Within optB88-vdW, neutral Vac_N (site 3 of 4) in InGa5N6 (R3, rhombohedral) (24-atom cell, μ_i = μ_i(pure element)) (remark: doubtful: it includes the strain energy of another functional's geometry) is found to have a formation energy of 3.1 eV.
Neutral Va_Hf in HfTiVN3 (P3m1, trigonal) (24-atom cell, μ_i = μ_i(pure element)) was studied in DFT-PBEsol, where its formation energy equals 2.3 eV.
Neutral Zn_Cd (site 5 of 5) in Cd5ZnSSe5 (Pm, monoclinic) (24-atom cell, μ_i = μ_i(pure element)) was studied in DFT-PBE, where its formation energy equals -0.1 eV.
Within PET-OMAD-S (machine-learned potential), neutral Vac_Te in ZnHgSTe (P3m1, trigonal) (36-atom cell, μ_i = μ_i(pure element)) is found to have a formation energy of 1.9 eV.